Calculated properties

We ran r2SCAN+rVV10 on β-sodium metagallate and found that its density is 4.00 g/cm³, its energy above competing phases is 10 meV/atom and its cohesive energy is 4.56 eV/atom. Experiment gives it a density of 3.91 g/cm³ (β-NaFeO2 type).
We ran r²SCAN on an interstitial neon atom (Ne_i) in tetragonal CaRu2B2 (No. 139) and found that its binding energy of one added Ne atom is -1.90 eV, its volume that one added Ne atom takes up is 13.8 Å³ and its change of the cell's net moment with one Ne atom added is 0.00 μB.